Calculations on anatase TiO2 with DFT (PBEsol) yield a static relative permittivity of 48.5. As measured, it has a static permittivity of 31 (anatase, 298 K, at 1 MHz).